## triclinic Bi₅CoFe₄O₁₅ (P1)
r2SCAN+U results
total magnetic moment per atom: 0.00 Bohr magnetons per atom

## tetragonal TmBi₂O₄Cl (P4/mmm)
optB86b-vdW results
remark: 4f moments left out
total magnetic moment per atom: 0.00 Bohr magnetons per atom

## monoclinic Sc₃Bi₂Te (C2/m)
r2SCAN+rVV10 results
total magnetic moment per atom: 0.00 Bohr magnetons per atom

## Ruddlesden-Popper barium orthoplumbate
r2SCAN0 results
total magnetic moment per atom: 0.00 Bohr magnetons per atom

## zinc metagermanate ilmenite
rev-vdW-DF2 results
total magnetic moment per atom: 0.00 Bohr magnetons per atom

## orthorhombic YTeBr (Pmmn)
r2SCAN+rVV10 results
total magnetic moment per atom: 0.00 Bohr magnetons per atom

## Y2B4C (Pbam)
r2SCAN meta-GGA results
total magnetic moment per atom: 0.00 Bohr magnetons per atom

## cubic strontium zirconate (Pm3̄m)
PBE0 results
total magnetic moment per atom: 0.00 Bohr magnetons per atom

## monoclinic Sr₅Cr₅O₁₄ (Cm)
r2SCAN meta-GGA results
total magnetic moment per atom: 0.00 Bohr magnetons per atom

## monoclinic Ti₃NbO₈ (P2/m)
r2SCAN meta-GGA results
remark: the magnetic order is undecided
total magnetic moment per atom: 0.04 Bohr magnetons per atom

## orthorhombic PtVO₄ (Cmmm)
r2SCAN+U results
total magnetic moment per atom: 0.00 Bohr magnetons per atom

## cubic perovskite SrNbO3 (Pm-3m)
r2SCAN meta-GGA results
total magnetic moment per atom: 0.00 Bohr magnetons per atom

## NaDyO2 (I41/amd)
r2SCAN meta-GGA results
remark: 4f moments left out
total magnetic moment per atom: 0.00 Bohr magnetons per atom

## cubic Lu₂MnS₄ (Fd3̄m)
r2SCAN meta-GGA results
total magnetic moment per atom: 0.00 Bohr magnetons per atom

## tetragonal LaBiO₂I₂ (P4mm)
r2SCAN meta-GGA results
total magnetic moment per atom: 0.00 Bohr magnetons per atom

## Nd2PbO (P4/nmm)
HSE06 hybrid DFT results
remark: 4f moments left out
total magnetic moment per atom: 0.00 Bohr magnetons per atom